Computed values

r²SCAN+rVV10 predicts that Ag₂MgP₂S₆ (space group C2/c) has an energy above hull of 0.0 meV/atom, a cohesive energy of 3.63 eV/atom and a density of 3.60 g/cm³.

r2SCAN predicts that V₁₂Pt₃Al (space group Pmmm) has a plasma frequency of 2.08 eV, a rms Fermi velocity of 1.57 ×10⁵ m/s, a resistivity times mean free path of 19.9 ×10⁻¹⁶ Ω m², a lowest plasma frequency of 1.74 eV, a highest plasma frequency of 2.37 eV and a resistivity times mean free path along best axis of 16.4 ×10⁻¹⁶ Ω m².

r2SCAN predicts that NiAuAs₄ (space group P2₁/c) has a volume of 17.9 Å³/atom.

r2SCAN gives Hf₂Cr₃Mn (space group C2/m) an energy of formation of 0.01 eV/atom.

r²SCAN+U gives MgTaMoO6 (space group P42nm) a quadrupole coupling size (Ta) of 1700 MHz, a highest NQR line (Ta) of 344 MHz, a field gradient Vzz (Mo) of 4.60 ×10²¹ V/m², a field gradient's asymmetry (Mo) of 0.45, a quadrupole coupling size (Mo) of 2.45 MHz and a highest NQR line (Mo) of 0.709 MHz.

HSE06 predicts that C₁₁H₁₂ClN₃S₂ (space group P1̄) has a calculated band gap of 3.34 eV.

HSE06 gives La₂HgI₆ (space group P3̄1m) a calculated band gap of 2.42 eV.

r2SCAN predicts that SrPt₂ZnGa (space group I4̄m2) has a calculated band gap with spin-orbit coupling of 0.00 eV.

r2SCAN gives La₂Am (space group R3̄m) a sizes of spin moments (with spin-orbit coupling, Am) of 6.86 μB and a net spin moment (with spin-orbit coupling) of 7.28 μB per formula unit.

r2SCAN gives SmRu₂ (space group P6₃/mmc) a bulk modulus of 161 GPa.

r2SCAN predicts that Sc3Zn2Ga3 (space group Cmcm) has a states at the Fermi level of 0.40 per eV per atom.

r²SCAN+rVV10 gives Ca₂PdSb (space group P2₁/m) a magnetisation of 0.041 T and a spin polarisation at Fermi level of -17 %.

r2SCAN predicts that Na₂LiRhO₄ (space group P2/m) has a Neel temperature of 54 K, a mean field temperature of 87 K, a Curie Weiss temperature of 5.4 K, a magnon bandwidth of 41 meV, a fastest magnon speed of 7.0 km/s and a slowest magnon speed of 3.9 km/s.

r2SCAN predicts that NbWSi (space group Pnma) has a mean Bader basin volume (Nb) of 14.3 Å³, a mean Bader basin volume (W) of 16.9 Å³ and a mean Bader basin volume (Si) of 15.3 Å³.

r2SCAN predicts that EuHf(PO₄)₂ (space group C2/m) has an energy above hull of 11 meV/atom, a cohesive energy of 6.21 eV/atom, a density of 5.21 g/cm³ and a formation energy with spin-orbit coupling of -3.042 eV/atom.

r2SCAN predicts that MgRh₅Zn₆ (space group Immm) has a reflectance (450 nm) of 52 %, a reflectance (550 nm) of 57 %, a reflectance (633 nm) of 60 % and a reflectance (650 nm) of 60 %.